According to DFT (PBEsol), hexagonal Mo₂Ni₃Ge (space group P6₃/mmc) has a bulk modulus of 260 GPa.

At the a photovoltaic cell's simulation (drift-diffusion, with HSE06's gap and AMSET on r2SCAN's bands) level, trigonal Cd₃Te₂S (space group P3m1) shows a cell efficiency under the lamp of 0.1 %, a fill factor under the lamp of 27 %, a short-circuit current per watt under the lamp of 263 mA/W and an open-circuit voltage under the lamp of 0.01 V.

At the DFT (r2SCAN) level, monoclinic Y₅ZrN₆ (space group C2/m) shows a formation energy of -1.98 eV/atom.

At the DFT (r2SCAN) level, tetragonal TiV₂N (space group P4/nmm) shows a bulk modulus of 200 GPa.

According to DFT (r2SCAN), tetragonal TaPt₈ (space group I4/mmm) has a bulk modulus of 274 GPa.

At the DD-RSH-CAM with spin-orbit coupling level, trigonal Li₂CdO₂ (space group P3̄m1) shows a computed band gap of 5.01 eV.

According to DFT (r2SCAN), orthorhombic TaVO₅ (space group Pnma) has a mean voltage with Li down to 0.05 V of 1.01 V, a capacity for Li down to 0.05 V of 859 mAh/g and a change of volume with Li down to 0.05 V of 31 %.

According to AFQMC on cohesion (with the RPA's size correction), orthorhombic RaSiN₂ (space group Cmce) has a cohesive energy by AFQMC of 5.248 eV per atom and a share of the cohesive energy that comes from correlation of 43 %.

According to PBEsol+DMFT at 600 K with a fixed double counting, paramagnetic, CoNb3S6 (space group P6322) has a paramagnet's gap by DMFT of 0.0 eV, a mass enhancement by DMFT of 2.86, an electronic heat capacity coefficient γ by DMFT, per formula unit of 53.1 mJ/(mol K²), a largest instantaneous local moment along one axis by DMFT of 1.81 μB and a paramagnet's largest lasting local moment along one axis by DMFT of 1.43 μB. Measurements on it find a band gap of 0 eV (metallic, no gap).

At the DFT (r2SCAN) level, orthorhombic bismuth orthotantalate (BiTaO₄) (space group Pnna) shows a formation energy of -2.43 eV/atom.

At the DFT (r2SCAN) level, thortveitite-type scandium digermanate shows a magnetic moment of 0.00 μB/atom.

According to DFT (r2SCAN), orthorhombic Zr₂AlSi (space group Amm2) has a volume of 18.8 Å³/atom.